First-principles data

crystal; case; functional; remark; result
the gas-phase reaction SiF2(OH)2 → SiF(OH)2 + F; -; ωB97M-V//PBE0-D3(BJ); -; "bond strength as the dissociation enthalpy at T = 298 K 685.1 kJ mol⁻¹; reaction free energy at 298 K and 1 bar 642 kJ mol⁻¹; reaction free energy at 500 K and 1 bar 612 kJ mol⁻¹; reaction free energy at 700 K and 1 bar 583 kJ mol⁻¹"
elemental silicon-I; Hᵢ-Au_Si associate, net magnetization 1 μB (q = -1), 0 μB (q = -2); DD-r2SCAN; such values missed their lab check; "E_opt (vertical), electron photoionization to the conduction band from charge -2 0.27 eV; Eem^vert (h⁺ capture, initial q = -2) 0.88 eV"
NH₂NH* → NHNH* + H* on Ru(0001) already carrying 11.8 × 10¹⁴ O adatoms/cm²; surface cell area 1.02 nm²; harmonic transition-state theory on rev-vdW-DF2; this method missed its lab check on clean surfaces' barriers; "log₁₀ of the forward rate constant kf (s⁻¹) at 200 °C -2.1; log₁₀ of the forward rate constant kf (s⁻¹) at 300 °C 0.5; log₁₀ of the forward rate constant kf (s⁻¹) at 400 °C 2.4; log10 of the site-normalized backward rate constant in s⁻¹ at unit coverages, 300 °C 7.4"
pseudomorphic Ru on monolayer WS2; -; rev-vdW-DF2; the same calculation in r2SCAN+rVV10 missed its lab check on wetting; "film growth energy per atom for ML 1 with unstrained bulk metal as the reference (negative sign = wetting) 2.79 eV; ΔEf (ML 2) per atom vs. unstrained bulk metal 0.84 eV; ΔEf (ML 3) per atom vs. unstrained bulk metal 0.67 eV; change in surface energy on adding the first monolayer, relative to the bulk metal 5.12 J/m^2; average energy per atom to desorb the whole first monolayer as free atoms 4.37 eV"
β-Si3N4(0001) with 6.0 NH2 and 6.0 NH per nm²; "etch step (*N)2SiF2 + NH3(g) → (*N)SiF2(NH2) + *NH (NH3 breaking the Si-N back bond; once the site has reacted with 1 HF; the site also has a dative bond to *NH2), 1.50 nm² cell"; transition-state theory on r2SCAN+rVV10; this method missed its lab check on barriers; "log10 of the reaction rate per free site (s⁻¹) from the gas at 1 Torr and 25 °C -16.8; log10 of the reaction rate per free site (s⁻¹) from the gas at 1 Torr and 250 °C -8.9; log10 of the reaction rate per free site (s⁻¹) from the gas at 1 Torr and 600 °C -4.6; log10 of the surface reaction rate constant in s⁻¹ at 25 °C, from the adsorbed state -13.4; log10 of the surface reaction rate constant in s⁻¹ at 250 °C, from the adsorbed state -2.9; log10 of the surface reaction rate constant in s⁻¹ at 600 °C, from the adsorbed state 2.7"
amorphous In-Ga-Zn oxide (In:Ga:Zn = 2:3:1); "Ga atom (bonded to 4 O; to 5 O without the defect; 2.46 Å from the defect) at an O vacancy holding two H (charge +2; as one H on metal and a hydroxyl; the missing O was bonded to 1 In and 2 Ga; nearest metals Ga at 2.0 Å, In at 2.0 Å, Ga at 2.5 Å, Zn at 3.5 Å and Ga at 3.5 Å)"; HSE06 on r2SCAN geometries; "such values missed their lab check; a learned potential made the glass"; ⁷¹Ga C_Q 12.6 MHz
amorphous ZrO2; one Kr atom, at one cell's lowest site, centred 1.62 Å from the nearest atom of the undisturbed glass, closest contact Kr to O 2.70 Å, at rest; r2SCAN+rVV10; "a learned potential made the glass; bonds of the glass change"; "harmonic wavenumber ν̃ of the highest-frequency guest mode in a rigid glass matrix 200 1/cm; ω_harm of the guest (2nd highest mode, fixed host) 120 1/cm; ω_harm of the guest (3rd highest mode, fixed host) 110 1/cm"
amorphous In-Ga-Zn-O (In:Ga:Zn = 1:1:4); "O atom (bonded to 2 In and 1 Ga; 3.95 Å from the defect) at interstitial H (charge -1; as a hydroxyl; nearest metals Zn at 2.3 Å, In at 2.6 Å, Ga at 2.7 Å, In at 2.8 Å and Ga at 2.8 Å)"; HSE06 on r2SCAN geometries; "such values missed their lab check; a learned potential made the glass; it may ionize in a larger cell; metals trap two of the electrons, and in HSE06 such forms are almost never as stable as charge +1"; ¹⁷O C_Q 3.95 MHz